First-principles data

At the PBEsol on r²SCAN+rVV10 geometries level, a free-standing (111) film of 5 cation layers cut from cubic (Fm-3m) HfO2 (at -1.5% biaxial strain, bare, held to its symmetry) (remark: not checked against measurements) shows a parent-crystal energy at the film's strain, referenced to the bulk monoclinic P21/c phase at zero strain of 218.0 meV per cation.

At the r²SCAN+rVV10 level, a free-standing (001) film of 6 cation layers cut from tetragonal (P42/nmc) ZrO2 (indexed on a 3.6 × 3.6 × 5.2 Å cell, at +1.5% biaxial strain, bare) (remark: not checked against measurements) shows a parent-crystal energy at the film's strain, referenced to the bulk monoclinic P21/c phase at zero strain of 88.1 meV per cation.